Simulation summary

Compound & Symmetry & System & Theory & Remark & Result \\
\hline
WSeTe & - & freestanding sheet, -2.4% biaxial strain in its plane & PBEsol & - & strain energy per atom 16.27 meV per atom; mean in-plane stress (σ_xx + σ_yy)/2 (negative in compression) -3.344 N/m \\
Ru2Hg2O7 & Fd-3m & - & r2SCAN+rVV10 & doubtful: it includes the strain energy of another functional's geometry & heat of formation -0.89 eV per atom \\